Simulation summary

We ran GGA-PBEsol on Ru3TaAl2 in P4/mmm and found that its D(E) averaged from about 0.2 eV below to about 0.2 eV above EF is 0.357 states/eV per atom, its arithmetic mean of the Voigt and Reuss shear moduli is 123.8 GPa, its Young's modulus (Voigt–Reuss–Hill average) is 316.3 GPa, its single-crystal elastic constant C11 is 429.7 GPa, its single-crystal elastic constant C12 is 142.7 GPa and its single-crystal elastic constant C13 is 145.0 GPa.
When WGeSi in I4mm is calculated with GGA-PBE, the D(E) averaged from about 0.2 eV below to about 0.2 eV above EF is 0.176 states/eV per atom, the avg. Fermi velocity vF is 4.771 10⁵ m/s, the direction-averaged Drude plasma frequency is 2.743 eV, the intraband plasma energy for polarisation parallel to the basal plane is 2.549 eV, the c-axis Drude plasma frequency is 3.096 eV and the ⟨ρλ⟩ (orientational average) is 43.59 10⁻¹⁶ Ω m².
We ran GGA-PBEsol on RuZr2B in P63/mmc and found that its D(E) averaged from about 0.2 eV below to about 0.2 eV above EF is 0.853 states/eV per atom, its arithmetic mean of the Voigt and Reuss shear moduli is 45.46 GPa, its Young's modulus (Voigt–Reuss–Hill average) is 124.7 GPa, its single-crystal elastic constant C11 is 185.1 GPa, its single-crystal elastic constant C12 is 137.2 GPa and its single-crystal elastic constant C13 is 138.3 GPa.
We ran GGA-PBEsol on vanadium dihydride in Fm-3m (lattice fixed to that of NbH2) and found that its D(E) averaged from about 0.2 eV below to about 0.2 eV above EF is 0.651 states/eV per atom, its avg. Fermi velocity vF is 2.681 10⁵ m/s, its largest on-site spin moment is 0.000 μB, its direction-averaged Drude plasma frequency is 4.159 eV and its ⟨ρλ⟩ (orientational average) is 8.451 10⁻¹⁶ Ω m².
When TiAlN in I-4m2 is calculated with GGA-PBEsol, the D(E) averaged from about 0.2 eV below to about 0.2 eV above EF is 0.669 states/eV per atom, the single-crystal elastic constant C11 is 192.0 GPa, the single-crystal elastic constant C12 is 191.9 GPa, the single-crystal elastic constant C13 is 129.2 GPa, the single-crystal elastic constant C33 is 248.0 GPa and the single-crystal elastic constant C44 is 17.12 GPa.
We ran r2SCAN meta-GGA on fcc palladium ([110]–[001] shear strain: +2.25%) and found that its D(E) averaged from about 0.2 eV below to about 0.2 eV above EF is 2.027 states/eV per atom, its avg. Fermi velocity vF is 2.943 10⁵ m/s, its direction-averaged Drude plasma frequency is 7.339 eV, its ⟨ρλ⟩ (orientational average) is 4.401 10⁻¹⁶ Ω m², its energy relative to the unstrained structure is 1.353 meV/atom and its shear stress τ is 1.401 GPa. In the lab, unstrained Pd (Fm-3m) shows a plasma energy of 5.5 eV.
When CuIrW2 in Pmm2 is calculated with RPBE, the D(E) averaged from about 0.2 eV below to about 0.2 eV above EF is 0.639 states/eV per atom and the avg. Fermi velocity vF is 4.043 10⁵ m/s.
We ran PW91 on fluorite-type In2Au ((001) biaxial strain, ε = -3%) and found that its D(E) averaged from about 0.2 eV below to about 0.2 eV above EF is 0.328 states/eV per atom and its avg. Fermi velocity vF is 11.76 10⁵ m/s.
When TiZrGe in R3m is calculated with GGA-PBE, the D(E) averaged from about 0.2 eV below to about 0.2 eV above EF is 0.529 states/eV per atom and the avg. Fermi velocity vF is 2.176 10⁵ m/s.
We ran GGA-PBE on AuCu2 in Fd-3m and found that its D(E) averaged from about 0.2 eV below to about 0.2 eV above EF is 0.344 states/eV per atom.
We ran GGA-PBEsol on TiW4 in R-3m and found that its D(E) averaged from about 0.2 eV below to about 0.2 eV above EF is 0.441 states/eV per atom, its arithmetic mean of the Voigt and Reuss shear moduli is 118.2 GPa, its Young's modulus (Voigt–Reuss–Hill average) is 310.3 GPa, its single-crystal elastic constant C11 is 429.9 GPa, its single-crystal elastic constant C12 is 200.9 GPa and its single-crystal elastic constant C13 is 204.9 GPa.
We ran r2SCAN meta-GGA on VWN2 in Imm2 and found that its D(E) averaged from about 0.2 eV below to about 0.2 eV above EF is 0.506 states/eV per atom, its avg. Fermi velocity vF is 3.950 10⁵ m/s, its arithmetic mean of the Voigt and Reuss shear moduli is 247.3 GPa, its Young's modulus (Voigt–Reuss–Hill average) is 609.5 GPa, its Poisson's ratio (Voigt–Reuss–Hill average) is 0.232 and its longitudinal wave velocity of the polycrystalline aggregate is 7.802 km/s.
When AgCuAl2 in P2/m is calculated with DFT-LDA, the D(E) averaged from about 0.2 eV below to about 0.2 eV above EF is 0.310 states/eV per atom and the avg. Fermi velocity vF is 8.857 10⁵ m/s.
When AuLaGe in P63mc is calculated with revPBE (remark: doubtful), the D(E) averaged from about 0.2 eV below to about 0.2 eV above EF is 0.258 states/eV per atom.
We ran GGA-PBEsol on Cu3Ni in Pm-3m (lattice fixed to that of PtCu3) (remark: doubtful) and found that its D(E) averaged from about 0.2 eV below to about 0.2 eV above EF is 0.609 states/eV per atom and its avg. Fermi velocity vF is 3.879 10⁵ m/s.
We ran rev-vdW-DF2 on titanium hydride in P42/mnm and found that its D(E) averaged from about 0.2 eV below to about 0.2 eV above EF is 0.341 states/eV per atom and its E − E_fluorite is 219.8 meV/atom.
When rock-salt yttrium monoselenide ((001) biaxial strain, ε = +2%) is calculated with GGA-PBEsol, the D(E) averaged from about 0.2 eV below to about 0.2 eV above EF is 0.508 states/eV per atom, the avg. Fermi velocity vF is 8.176 10⁵ m/s, the direction-averaged Drude plasma frequency is 6.319 eV, the intraband plasma energy for polarisation parallel to the basal plane is 6.264 eV, the c-axis Drude plasma frequency is 6.429 eV and the ⟨ρλ⟩ (orientational average) is 10.75 10⁻¹⁶ Ω m².
When alpha-NiS in P63/mmc is calculated with PW91, the D(E) averaged from about 0.2 eV below to about 0.2 eV above EF is 0.617 states/eV per atom.
We ran vdW-DF-cx on CuTi in P4/mmm (lattice fixed to that of MoCu) and found that its D(E) averaged from about 0.2 eV below to about 0.2 eV above EF is 0.909 states/eV per atom, its avg. Fermi velocity vF is 4.322 10⁵ m/s and its largest on-site spin moment is 0.000 μB.
When ordered W0.5Mo0.5Ge2 in P4/mmm is calculated with RPBE, the D(E) averaged from about 0.2 eV below to about 0.2 eV above EF is 0.248 states/eV per atom.
When Ti2CGe MAX phase in P63/mmc (at 12 GPa) is calculated with GGA-PBE, the D(E) averaged from about 0.2 eV below to about 0.2 eV above EF is 0.359 states/eV per atom.
We ran DFT-LDA on SnAuLi in P63/mmc and found that its D(E) averaged from about 0.2 eV below to about 0.2 eV above EF is 0.275 states/eV per atom.
When MoWGe in R3m is calculated with r2SCAN meta-GGA, the D(E) averaged from about 0.2 eV below to about 0.2 eV above EF is 0.499 states/eV per atom, the avg. Fermi velocity vF is 3.761 10⁵ m/s, the arithmetic mean of the Voigt and Reuss shear moduli is 47.73 GPa, the Young's modulus (Voigt–Reuss–Hill average) is 132.5 GPa, the single-crystal elastic constant C11 is 272.4 GPa and the single-crystal elastic constant C12 is 138.4 GPa.
When NaZnSb in P4/nmm (+2% biaxial strain in the (001) plane, other dimensions held) is calculated with DFT-LDA, the D(E) averaged from about 0.2 eV below to about 0.2 eV above EF is 0.106 states/eV per atom.